First-principles data

r²SCAN predicts that the (010) surface of Be2As2O7 [Pmn21, No. 31] has an ionization potential of 8.36 eV.
HSE06+D3 predicts that Al2CS [R-3m] (temperature: 300) has a lattice thermal conductivity in its best direction at 300 K by the Boltzmann equation in HSE06 of 106.36 W/(m K), a mean lattice thermal conductivity with one isotope of each element at 300 K by the Boltzmann equation in HSE06 of 74.02 W/(m K), a share of the heat-carrying phonons' scattering that is by four-phonon collisions at 300 K by the Boltzmann equation in HSE06 of 4.4 %, a free path beyond which half of the heat is carried at 300 K by the Boltzmann equation in HSE06 of 270.0 nm, a lattice thermal conductivity along a at 300 K by the Boltzmann equation in HSE06 of 106.36 W/(m K) and a lattice thermal conductivity along b at 300 K by the Boltzmann equation in HSE06 of 106.36 W/(m K).
PBEsol gives Mn6Co5Ge [Cmmm, No. 65] a mean spin polarisation of a current that phonons alone scatter of 14 %, a largest spin polarisation along any direction of a current that phonons alone scatter of 18 %, a size of the mean spin polarisation of a current that phonons alone scatter of 14 % and a phonon-limited resistivity at 300 K along the best direction of 19.02 μΩ cm.
r2SCAN, from the optical spectrum predicts that Y5Sn2Se5 [I4/mmm, No. 139] has a plasma energy of the free electrons of 4.52 eV.
r2SCAN+rVV10 predicts that the (110) surface of MgIn2SnN4 [Pmn21, No. 31] has a surface energy of 1.66 J/m².
Boltzmann transport at a constant relaxation time (r2SCAN's bands fitted to HSE06's, with spin-orbit coupling) predicts that Cu2MoO4 [P2/c, No. 13] (temperature: 900, bands: hse06, doping: 19) has a Seebeck coefficient with 10¹⁹ electrons per cm³ at 900 K from the bands alone of -622 μV/K, a conductivity mass with 10¹⁹ electrons per cm³ at 900 K of 3.55 mₑ, a complexity factor with 10¹⁹ electrons per cm³ at 900 K of 1.3, a peak power factor with electrons at 900 K for 10 fs of 37.9 μW/(cm K²), a peak power factor with electrons at 900 K for 10 fs along the best axis of 52.4 μW/(cm K²) and a ratio of the best axis's peak power factor with electrons at 900 K to the worst axis's at that doping of 2.1.
r²SCAN gives La2Ti4O11 [P321, No. 150] a density of 5.41 g/cm³ and a cohesive energy of 6.83 eV/atom.
HSE06 gives CeHf3Zr4O16 [I-4m2, No. 119] a computed band gap of 3.81 eV.
r²SCAN gives the (102) surface of Hf2Zr2Os2PdPtSb4 [Pmm2, No. 25] (remark: may be polar) a surface energy of 1.68 J/m².
r²SCAN predicts that Ag2Pd3Se4 [P21/c] (temperature: 300) (remark: without scattering by electrons) has a lattice thermal conductivity in its best direction at 300 K by the Boltzmann equation in r2SCAN of 1.42 W/(m K), a mean lattice thermal conductivity with one isotope of each element at 300 K by the Boltzmann equation in r2SCAN of 1.22 W/(m K), a lattice thermal conductivity along a at 300 K by the Boltzmann equation in r2SCAN of 1.23 W/(m K), a lattice thermal conductivity along b at 300 K by the Boltzmann equation in r2SCAN of 1.09 W/(m K) and a lattice thermal conductivity along c at 300 K by the Boltzmann equation in r2SCAN of 1.42 W/(m K).
r²SCAN gives KSnSb [P63mc, No. 186] a net moment of 0.00 μB per atom.
r2SCAN+D4 predicts that Pt2Ag5H4 [P4/mmm] has an energy of formation of 0.00 eV per atom.
r2SCAN+rVV10 gives BaCN2 [Pnma] a computed band gap of 3.60 eV.
r²SCAN predicts that KIrO2 [R-3m, No. 166] has a net moment of 0.00 μB per atom.
Boltzmann equation in r2SCAN gives Tl2GaGe2Si2BO12 [I-4, No. 82] (temperature: 100) a mean lattice thermal conductivity at 100 K by the Boltzmann equation in r2SCAN of 0.97 W/(m K), a lattice thermal conductivity in its worst direction at 100 K by the Boltzmann equation in r2SCAN of 0.88 W/(m K), a ratio of the best direction's lattice thermal conductivity to the worst's at 100 K by the Boltzmann equation in r2SCAN of 1.16, a mean width of the phonons, as a share of their frequency, at 100 K by the Boltzmann equation in r2SCAN of 1.52 % and a share of the lattice thermal conductivity that is tunnelling between modes at 100 K by the Boltzmann equation in r2SCAN of 28.63 %.
r²SCAN predicts that AgCrP2S6 (silver chromium thiophosphate) [P312, No. 149] has a bulk modulus of 52 GPa.
r²SCAN gives AlSnF5 [C2/m, No. 12] a density of 4.16 g/cm³, an energy above competing phases of 20 meV/atom and a cohesive energy of 4.83 eV/atom.
r²SCAN gives TiBe2 (titanium diberyllide) [P6/mmm, No. 191] (spin polarisation off) a volume of 11.4 Å³ per atom.
phonons at Γ and the response to a field (r2SCAN+rVV10) predicts that Sb2TeS2 [R3m, No. 160] (temperature: 900, bands: hse06, carriers: holes, doping: 19) has a static permittivity, as AMSET was given it of 217.4 and a polar phonon's effective energy of 25 meV.
G0W0@r2SCAN, with spin-orbit coupling where it matters, at 300 K gives MgAl2BiSbTe [P3m1] (start: r²SCAN, carriers: holes) a density-of-states mass of the holes by G0W0 of 0.37 mₑ.
r²SCAN predicts that Rb3K3BaHfNb6O21 [P1, No. 1] has a volume of 13.5 Å³ per atom.
r²SCAN gives Ba9La2Ti12O36 [Cm, No. 8] a static permittivity of 90.0.
r²SCAN gives NaCu3O4 [Pm-3n] a bulk modulus of 173 GPa.
r2SCAN+rVV10 predicts that the (013) surface of MgSnAsP [I212121, No. 24] has a surface energy of 0.89 J/m².